formula & symmetry & case & method & remark & result & experiment \\
\hline
MoVS$_2$Te$_2$ & #156 & -1.5% uniaxial strain parallel to [1$\bar{1}$00] & PBE+D3(BJ) & - & density of states within about 0.2 eV of the Fermi energy 0.284 states/eV per atom; degree of spin polarisation around E$_F$ -54.08 %; largest on-site spin moment 0.587 μ_B; total energy per atom referenced to zero strain 2.119 meV/atom; σ$_{uniaxial}$ (tensile > 0) -2.294 GPa & - \\
TiSiC$_2$ & #186 & (0001) in-plane biaxial strain of +3% & PBEsol & - & volume per atom 12.1 Å³ per atom & - \\
Cd$_3$S$_2$Te & #139 & - & HSE03 & - & theoretical band gap 0.00 eV & - \\
FeMn$_2$Ni & #10 & - & PET-OMat-S (machine-learned potential) & - & bulk modulus B$_0$ 105 GPa & - \\
SrPtAs & #194 & - & PET-OMat-S (machine-learned potential) & - & volume per atom 24.2 Å³ per atom & - \\
Cs$_2$Pb$_2$F$_3$I$_3$ & #25 & - & PET-MAD-S 1.6 (machine-learned potential) & without LO-TO splitting & highest optical phonon frequency at Γ 375 1/cm & - \\
WSeTe & - & sheet & PBEsol & - & ⟨d$_{NN}$⟩ 2.584 Å; thickness t measured between outermost atomic centres 3.769 Å; length of lattice vector a 3.380 Å; lattice constant b 5.829 Å; ⟨d$_{NN}$⟩ (W site, 6-fold coordination) 2.618 Å & - \\
InGa$_3$Al$_3$P$_7$ & #8 & - & PBEsol & doubtful & effective mass of electrons 0.36 m_e & - \\
CoNiCuAl3 & Pm & -1.5% biaxial strain in the (010) plane & PBEsol & - & net magnetization 0.07 μ_B/atom & - \\
YScInN3 & P3m1 & - & GW (G0W0 from PBE) & - & theoretical band gap 1.97 eV & - \\
W3Hf2Si10 & C2/m & - & revTPSS & - & theoretical band gap 0.00 eV & - \\
ordered Hf$_{0.5}$Zr$_{0.5}$S$_2$ & #10 & - & PBE & doubtful: it includes the strain energy of another functional's geometry & E$_{form}$ -1.57 eV per atom & - \\
BaPb3Al2Ta2O12 & I4mm & - & PBEsol & - & theoretical minimum direct band gap 1.679 eV & - \\
fcc cobalt metal & - & fcc (A1) input geometry & PBEsol & - & density 9.380 g/cm³; ⟨d$_{NN}$⟩ 2.453 Å; length of lattice vector a 3.469 Å; shortest interatomic distance involving Co 2.453 Å & density = 8.8 g/cm³ (fcc, 298 K), a = 3.552 Å (α, fcc, phase stable above 400 C) \\
Ta$_2$NbW$_2$C$_5$ & #166 & (0001) in-plane biaxial strain of -1.5% & PBEsol & - & length of lattice vector a 3.067 Å; cell parameter along the c axis 38.65 Å; density 13.96 g/cm³; ⟨d$_{NN}$⟩ 2.177 Å; shortest center-to-vertex distance in the C coordination polyhedron 2.151 Å; maximum distance from C to its first-shell neighbors 2.214 Å & - \\
Ni2Te3O9 & P63/m & - & PBE+U & - & length of lattice vector a 8.258 Å; cell parameter along the c axis 7.605 Å & - \\